{"formula": "N1 Sc2 (101̄7) surface", "sg": "R3̄m", "xc": "r2SCAN", "work function Φ [eV]": 3.02}
{"formula": "Hf3 O1 Zn1 (150) surface", "sg": "Cmcm", "xc": "r2SCAN", "work function Φ [eV]": 3.74}
{"formula": "Sr2Rh7P6", "sg": "P-421m", "case": "(100) surface", "xc": "r2SCAN", "work function Φ [eV]": 4.11}
{"formula": "Zr6Co2N", "sg": "C2/m", "case": "(001) surface", "xc": "r2SCAN", "work function Φ [eV]": 2.96}
{"formula": "Ru4 Sc3 Ta1 (104) surface", "sg": "I4/mmm", "xc": "r2SCAN", "work function Φ [eV]": 3.65}
{"formula": "Ti1 W3 (110) surface", "sg": "Fm3̄m", "xc": "r2SCAN", "work function Φ [eV]": 4.79}
{"formula": "Ca4Rh3", "sg": "C2/c", "case": "(11-2) surface", "xc": "r2SCAN", "work function Φ [eV]": 2.86}
{"formula": "Sr2Ge3", "sg": "Cmcm", "case": "(101) surface", "xc": "r2SCAN", "work function Φ [eV]": 3.24}
{"formula": "MnP-type ZrTe", "sg": "Pnma", "case": "(211) surface", "xc": "r2SCAN", "work function Φ [eV]": 3.58}
{"formula": "Hf3SiC", "sg": "Cmcm", "case": "(011) surface", "xc": "r2SCAN", "work function Φ [eV]": 3.80}
{"formula": "SrZn5", "sg": "P6/mmm", "case": "(10-10) surface", "xc": "r2SCAN", "work function Φ [eV]": 2.57}
{"formula": "CsPd4Sb12", "sg": "Im-3", "case": "(310) surface", "xc": "r2SCAN", "work function Φ [eV]": 3.98}
{"formula": "Ni4Ge3Si", "sg": "P21/m", "case": "(10-3) surface, no spin", "xc": "r2SCAN", "work function Φ [eV]": 4.68}
{"formula": "Pd3Te2", "sg": "Cmcm", "case": "(100) surface", "xc": "r2SCAN", "work function Φ [eV]": 4.71}
{"formula": "divanadium phosphide (001) surface", "sg": "Pnma", "xc": "r2SCAN", "work function Φ [eV]": 4.48}
{"formula": "Nd2Rh4Sn3", "sg": "Cmce", "case": "(131) surface", "xc": "r2SCAN", "work function Φ [eV]": 4.01}
{"formula": "N6 W5 (101̄1) surface", "sg": "P6₃/mcm", "xc": "r2SCAN", "work function Φ [eV]": 4.56}
{"formula": "Ni3 Sb1 (021) surface", "sg": "Pmmn", "case": "NM calculation", "xc": "r2SCAN", "work function Φ [eV]": 4.72}
{"formula": "Sm3NiSi2", "sg": "Pnma", "case": "(001) surface", "xc": "r2SCAN", "work function Φ [eV]": 3.37}
{"formula": "Ge1 Si1 Zr3 (021) surface", "sg": "Cmmm", "xc": "r2SCAN", "work function Φ [eV]": 4.07}
{"formula": "N5 Ta1 Ti4 (310) surface", "sg": "I4/m", "xc": "r2SCAN", "work function Φ [eV]": 2.78}
{"formula": "Mg1 Zr3 (111) surface", "sg": "Pm3̄n", "xc": "r2SCAN", "work function Φ [eV]": 3.47}
{"formula": "Co2 Ge7 Y3 (131) surface", "sg": "Cmmm", "case": "NM calculation", "xc": "r2SCAN", "work function Φ [eV]": 3.94}
{"formula": "ScVP", "sg": "Pnma", "case": "(210) surface", "xc": "r2SCAN", "work function Φ [eV]": 3.77}